| Formula | Case | Theory | Remark | Result |
|---|---|---|---|---|
| amorphous form of InGaZnO₄ | In atom (neighbours O at 2.09, 2.12, 2.14 and 2.20 Å; nearest metal Zn at 3.14 Å; 1.98 Å from the defect) at an O vacancy holding one H (charge 0; as H on metal; the missing O was bonded to 2 In and 1 Zn; nearest metals In at 2.0 Å, In at 2.0 Å, Zn at 2.2 Å, Ga at 2.9 Å and Ga at 3.0 Å) | DFT (r2SCAN) | not checked against measurements; a learned potential made the glass; it may ionize in a larger cell; this method's Ga and In couplings were 30 to 70% too small in two measured radicals; the isotropic part lacks core polarization; this form is never the stable one in HSE06 | Fermi contact term for ¹¹⁵In 1386 MHz; ¹¹⁵In HFCC (smallest-magnitude principal component) 1344 MHz; intermediate-magnitude principal value of the ¹¹⁵In hyperfine tensor 1351 MHz; strongest principal hyperfine coupling to the indium-115 nucleus 1462 MHz |
| amorphous indium-gallium oxide (3:1 In:Ga) | In atom (neighbours O at 2.07, 2.13, 2.15, 2.21, 2.27 and 2.43 Å; nearest metal Ga at 2.94 Å; 4.46 Å from the defect) at an O vacancy with one H 3.4 Å away (charge 0; as H on metal; the missing O was bonded to 2 In and 1 Ga; the metals nearest to the vacant site are In at 2.0 Å, In at 2.1 Å, In at 3.4 Å, In at 3.5 Å and In at 3.7 Å) | LAK on r²SCAN geometries | not checked against measurements; a learned potential made the glass; the isotropic part lacks core polarization; this form is never the stable one in HSE06 | Fermi contact term for ¹¹⁵In 34.4 MHz; ¹¹⁵In HFCC (smallest-magnitude principal component) 32.8 MHz; intermediate-magnitude principal value of the ¹¹⁵In hyperfine tensor 33.2 MHz; strongest principal hyperfine coupling to the indium-115 nucleus 37.3 MHz |
| amorphous indium-zinc oxide (2:1 In:Zn) | In atom (neighbours O at 2.13, 2.17, 2.17 and 2.18 Å; nearest metal Zn at 3.10 Å; 2.05 Å from the defect) with the most spin in its sphere at an O vacancy holding one H (charge 0; as H on metal; the missing O was bonded to 2 In and 1 Zn; nearest metals In at 2.1 Å, In at 2.2 Å, Zn at 2.8 Å, In at 3.5 Å and Zn at 3.7 Å) | LAK on r²SCAN geometries | not checked against measurements; a learned potential made the glass; it may ionize in a larger cell; the isotropic part lacks core polarization; this form is never the stable one in HSE06 | Fermi contact term for ¹¹⁵In 5118 MHz; ¹¹⁵In HFCC (smallest-magnitude principal component) 5021 MHz; intermediate-magnitude principal value of the ¹¹⁵In hyperfine tensor 5029 MHz; strongest principal hyperfine coupling to the indium-115 nucleus 5303 MHz |
| amorphous indium-zinc oxide (1:1 In:Zn) | In atom (neighbours O at 2.10, 2.14, 2.20, 2.23, 2.26 and 2.39 Å; nearest metal Zn at 2.89 Å; 5.44 Å from the defect) at an O vacancy holding one H (charge 0; as H on metal; the missing O was bonded to 1 In and 2 Zn; nearest metals Zn at 1.8 Å, Zn at 1.9 Å, In at 2.7 Å, Zn at 3.2 Å and Zn at 3.7 Å) | DFT (r2SCAN) | not checked against measurements; a learned potential made the glass; this method's Ga and In couplings were 30 to 70% too small in two measured radicals; the isotropic part lacks core polarization; this form is never the stable one in HSE06 | Fermi contact term for ¹¹⁵In 39.4 MHz; ¹¹⁵In HFCC (smallest-magnitude principal component) 38.4 MHz; intermediate-magnitude principal value of the ¹¹⁵In hyperfine tensor 38.9 MHz; strongest principal hyperfine coupling to the indium-115 nucleus 40.9 MHz |
| non-crystalline In–Ga–Zn oxide with [In]:[Ga]:[Zn] = 2:3:1 | In atom (neighbours O at 2.13, 2.13, 2.15, 2.15, 2.24 and 2.44 Å; nearest metal Zn at 3.02 Å; 4.35 Å from the defect) at an O vacancy holding one H (charge 0; as H on metal; the missing O was bonded to 1 In, 1 Ga and 1 Zn; nearest metals Ga at 1.9 Å, Zn at 2.0 Å, In at 2.1 Å, In at 3.2 Å and In at 3.2 Å) | LAK on r²SCAN geometries | not checked against measurements; a learned potential made the glass; it may ionize in a larger cell; the isotropic part lacks core polarization; this form is never the stable one in HSE06 | Fermi contact term for ¹¹⁵In 152 MHz; ¹¹⁵In HFCC (smallest-magnitude principal component) 151 MHz; intermediate-magnitude principal value of the ¹¹⁵In hyperfine tensor 152 MHz; strongest principal hyperfine coupling to the indium-115 nucleus 153 MHz |
| non-crystalline In–Ga–Zn oxide with [In]:[Ga]:[Zn] = 1:1:4 | In atom (neighbours O at 2.06, 2.11, 2.13, 2.25, 2.29 and 2.62 Å; nearest metal Ga at 2.92 Å; 5.06 Å from the defect) at an O vacancy holding one H (charge 0; as H on metal; the missing O was bonded to 2 Ga and 2 Zn; nearest metals Ga at 1.8 Å, Zn at 1.8 Å, Zn at 2.5 Å, Ga at 2.6 Å and Zn at 3.3 Å) | HSE06 on r²SCAN geometries | not checked against measurements; a learned potential made the glass; it may ionize in a larger cell; this method's Ga and In couplings were 30 to 70% too small in two measured radicals; the isotropic part lacks core polarization; this form is never the stable one in HSE06 | Fermi contact term for ¹¹⁵In 72.2 MHz; ¹¹⁵In HFCC (smallest-magnitude principal component) 70.7 MHz; intermediate-magnitude principal value of the ¹¹⁵In hyperfine tensor 70.7 MHz; strongest principal hyperfine coupling to the indium-115 nucleus 75.1 MHz |
| amorphous In-Ga-Zn oxide (In:Ga:Zn = 4:1:1) | In atom (neighbours O at 2.04, 2.06, 2.11, 2.22 and 2.23 Å; nearest metal Ga at 3.09 Å; 3.73 Å from the defect) at an O vacancy with one H 2.9 Å away (charge 0; as H on metal; the missing O was bonded to 3 In and 1 Zn; the metals nearest to the vacant site are In at 2.1 Å, In at 2.2 Å, Zn at 2.3 Å, In at 2.3 Å and In at 3.6 Å) | LAK on r²SCAN geometries | not checked against measurements; a learned potential made the glass; it may ionize in a larger cell; the isotropic part lacks core polarization; this form is never the stable one in HSE06 | Fermi contact term for ¹¹⁵In 212 MHz; ¹¹⁵In HFCC (smallest-magnitude principal component) 206 MHz; intermediate-magnitude principal value of the ¹¹⁵In hyperfine tensor 207 MHz; strongest principal hyperfine coupling to the indium-115 nucleus 223 MHz |
| non-crystalline In–Ga–Zn oxide with [In]:[Ga]:[Zn] = 10:1:1 | In atom (neighbours O at 2.09, 2.10, 2.18, 2.21, 2.26 and 2.51 Å; nearest metal Zn at 2.96 Å; 6.87 Å from the defect) at an O vacancy holding one H (charge 0; as H on metal; the missing O was bonded to 3 In and 1 Ga; nearest metals Ga at 1.8 Å, In at 2.3 Å, In at 2.5 Å, In at 2.8 Å and In at 3.5 Å) | DFT (r2SCAN) | not checked against measurements; a learned potential made the glass; it may ionize in a larger cell; this method's Ga and In couplings were 30 to 70% too small in two measured radicals; the isotropic part lacks core polarization; this form is never the stable one in HSE06 | Fermi contact term for ¹¹⁵In 160 MHz; ¹¹⁵In HFCC (smallest-magnitude principal component) 155 MHz; intermediate-magnitude principal value of the ¹¹⁵In hyperfine tensor 156 MHz; strongest principal hyperfine coupling to the indium-115 nucleus 169 MHz |
| non-crystalline In–Ga–Zn oxide with [In]:[Ga]:[Zn] = 3:1:2 | In atom (neighbours O at 2.05, 2.06, 2.13, 2.17 and 2.20 Å; nearest metal In at 3.38 Å; 5.12 Å from the defect) at an O vacancy with one H 2.7 Å away (charge 0; as H on metal; the missing O was bonded to 1 In, 1 Ga and 2 Zn; the metals nearest to the vacant site are Ga at 1.7 Å, In at 2.0 Å, Zn at 2.8 Å, Zn at 3.0 Å and Zn at 3.0 Å) | LAK on r²SCAN geometries | not checked against measurements; a learned potential made the glass; it may ionize in a larger cell; the isotropic part lacks core polarization; this form is never the stable one in HSE06 | Fermi contact term for ¹¹⁵In 92.0 MHz; ¹¹⁵In HFCC (smallest-magnitude principal component) 88.0 MHz; intermediate-magnitude principal value of the ¹¹⁵In hyperfine tensor 89.0 MHz; strongest principal hyperfine coupling to the indium-115 nucleus 98.0 MHz |
| amorphous indium-gallium oxide (1:5 In:Ga) | metal with the most spin at an O vacancy holding one H (charge 0; with one electron trapped on metals) | LAK on r²SCAN geometries | not checked against measurements; a learned potential made the glass; the isotropic part lacks core polarization; such forms are almost never the stable ones; some sites may ionize in a larger cell; some sites aren't minima in HSE06; some sites have a separate and much higher structure than the next lower charge's | Fermi contact hyperfine constant for ¹¹⁵In, mean of 8 cases where the site is In 4258 MHz; minimum isotropic ¹¹⁵In hyperfine coupling constant among 8 sites where that atom is In 2614 MHz; Fermi-contact term of the ¹¹⁵In hyperfine interaction (highest value among 8 sites where that atom is In) 6592 MHz; 1σ dispersion of A_iso(¹¹⁵In) among 8 sites where that is In 1454 MHz |
| amorphous In-Ga-Zn oxide (In:Ga:Zn = 2:1:1) | In atom (neighbours O at 2.11, 2.18, 2.21, 2.22, 2.28 and 2.39 Å; nearest metal Zn at 3.06 Å; 5.0 Å from the defect) at an O vacancy (charge +1; the missing O was bonded to 2 In, 1 Ga and 1 Zn; nearest metals Ga at 2.2 Å, Zn at 2.2 Å, In at 2.4 Å, In at 2.7 Å and In at 3.2 Å) | LAK on r²SCAN geometries | not checked against measurements; a learned potential made the glass; the isotropic part lacks core polarization; this form is never the stable one in HSE06 | Fermi contact term for ¹¹⁵In 59.0 MHz; ¹¹⁵In HFCC (smallest-magnitude principal component) 56.8 MHz; intermediate-magnitude principal value of the ¹¹⁵In hyperfine tensor 57.2 MHz; strongest principal hyperfine coupling to the indium-115 nucleus 63.0 MHz |
| amorphous indium-gallium oxide (1:2 In:Ga) | In atom (neighbours O at 2.08, 2.12, 2.12, 2.17 and 2.33 Å; nearest metal In at 3.18 Å; 2.23 Å from the defect) at an O vacancy with one H 3.7 Å away (charge 0; as H on metal; the missing O was bonded to 3 Ga; the metals nearest to the vacant site are Ga at 1.7 Å, In at 2.2 Å, In at 2.3 Å, In at 3.0 Å and Ga at 3.4 Å) | HSE06 on r²SCAN geometries | not checked against measurements; a learned potential made the glass; this method's Ga and In couplings were 30 to 70% too small in two measured radicals; the isotropic part lacks core polarization; this form is never the stable one in HSE06 | Fermi contact term for ¹¹⁵In 391 MHz; ¹¹⁵In HFCC (smallest-magnitude principal component) 369 MHz; intermediate-magnitude principal value of the ¹¹⁵In hyperfine tensor 371 MHz; strongest principal hyperfine coupling to the indium-115 nucleus 435 MHz |
| non-crystalline In–Ga–Zn oxide with [In]:[Ga]:[Zn] = 5:1:6 | In atom (neighbours O at 2.06, 2.08, 2.11 and 2.26 Å; nearest metal In at 2.97 Å; 1.98 Å from the defect) at an O vacancy holding one H (charge 0; as H on metal; the missing O was bonded to 2 In and 2 Zn; nearest metals Zn at 1.9 Å, In at 2.0 Å, In at 2.0 Å, Zn at 2.3 Å and Zn at 3.1 Å) | HSE06 on r²SCAN geometries | not checked against measurements; a learned potential made the glass; it may ionize in a larger cell; this method's Ga and In couplings were 30 to 70% too small in two measured radicals; the isotropic part lacks core polarization; this form is never the stable one in HSE06 | Fermi contact term for ¹¹⁵In 298 MHz; ¹¹⁵In HFCC (smallest-magnitude principal component) 281 MHz; intermediate-magnitude principal value of the ¹¹⁵In hyperfine tensor 283 MHz; strongest principal hyperfine coupling to the indium-115 nucleus 331 MHz |
| amorphous indium-zinc oxide (1:2 In:Zn) | In atom (neighbours O at 2.16, 2.18, 2.26, 2.29 and 2.59 Å; nearest metal Zn at 2.86 Å; 1.78 Å from the defect) with the most spin in its sphere at an O vacancy with one H 2.4 Å away (charge 0; as H on metal; the missing O was bonded to 2 In and 1 Zn; the metals nearest to the vacant site are In at 1.8 Å, Zn at 1.8 Å, In at 2.4 Å, In at 3.1 Å and Zn at 3.7 Å) | DFT (r2SCAN) | not checked against measurements; a learned potential made the glass; this method's Ga and In couplings were 30 to 70% too small in two measured radicals; the isotropic part lacks core polarization; this form is never the stable one in HSE06 | Fermi contact term for ¹¹⁵In 2683 MHz; ¹¹⁵In HFCC (smallest-magnitude principal component) 2607 MHz; intermediate-magnitude principal value of the ¹¹⁵In hyperfine tensor 2611 MHz; strongest principal hyperfine coupling to the indium-115 nucleus 2832 MHz |